- Mo(110) (bare) versus SiOCH, represented by methylated amorphous SiO₂ with 2.8 Si–CH₃ and 1.4 OH per nm², initial uptake of MoO2Br2 with no inhibitor, precursor at 10 Pa: transition-state theory on r2SCAN+rVV10 (no better than guessing on published processes) (remark: this method missed its lab check on sticking probabilities; first steps on ideal surfaces, not a film's selectivity; one patch of a glass that a learned potential made; the slab may have a lower form; this approach missed its lab check on selectivity; uptake on Mo(110) may be too high) log10[uptake rate on Mo(110) / uptake rate on SiOCH] at 250 °C 6.5, log10[uptake rate on Mo(110) / uptake rate on SiOCH] at 400 °C 6.2, log10[uptake rate on Mo(110) / uptake rate on SiOCH] at 550 °C 5.9